| crystal | symmetry | functional | formation energy [eV/atom] |
|---|---|---|---|
| BaCo₅Sb₃ (barium cobalt antimonide) | Cmcm, no. 63 | r2SCAN | -0.10 |
| KSnAs (potassium tin arsenide) | P6₃mc, no. 186 | r²SCAN+rVV10 | -0.50 |
| INSr₂ | R3̄m, no. 166 | HSE06 | -1.14 |
| Ba₂Cl₂O₂Pd | I4/mmm, no. 139 | r2SCAN | -2.27 |
| CuIrNb2O8 | Imm2 | r2SCAN | -1.96 |
| H₂Lu₂SeTe | P3m1, no. 156 | vdW-DF-cx | -1.24 |
| MgV2O3 | P63/mcm | r²SCAN+U | -2.36 |
| intermetallic PtAu₃Sn₆ | P3m1, no. 156 | r2SCAN | -0.19 |
| Mn₆NiSb₆ (manganese nickel antimonide) | P6̄2m, no. 189 | r2SCAN | -0.20 |
| V₃RuP₄ (vanadium ruthenium phosphide) | Cmce, no. 64 | r2SCAN | -0.80 |
| Si3Br7 | R-3 | r²SCAN+rVV10 | -0.58 |
| quadruple perovskite Cr₄Cu₃O₁₂Y | - | r2SCAN | -2.03 |
| Na2ZnGeO4 | Pc | r2SCAN | -1.89 |
| AgTiF₆ (silver titanium fluoride) | P2₁/c, no. 14 | r2SCAN | -2.70 |
| intermetallic BaCdPb | P6₃/mmc, no. 194 | r2SCAN | -0.60 |
| intermetallic SmGa₄ | I4/mmm, no. 139 | r2SCAN | -0.44 |
| LiBe₂AlO₄ (lithium beryllium aluminum oxide) | I4̄, no. 82 | r2SCAN | -2.90 |
| F₈IRb | Amm2, no. 38 | LDA | -1.88 |
| Lu2Zr4SnSb2 | I4/mmm | r2SCAN | -0.73 |
| KSrMn2O5 | Pmc21 | r2SCAN | -2.23 |
| TlPt₂S₃ (thallium platinum sulfide) | R3̄m, no. 166 | r²SCAN+rVV10 | -0.52 |
| CaBe₂As₂ (calcium beryllium arsenide) | P3̄m1, no. 164 | r2SCAN | -0.76 |
| BC₃U₃ | Cmcm, no. 63 | r2SCAN | -0.35 |
| CuHgTeI | Pmma | HSE06+D3 | -0.21 |